Simulation summary

Crystal  System  Method  Remark  Equilibrium charge state for EF = E_VBM of a-In2O3 [e]  q(EF = E_CBM), a-In2O3 [e]
an O vacancy with added 2 H near the interface of amorphous HfO2 on amorphous In2O3  1.3 Å into the amorphous In2O3 from interface 1  TASK  one site in one model; shallow levels aren't counted; the passivant doesn't stay bonded at the defect; a nearby site is lower; a lower state of another sort isn't counted  4  2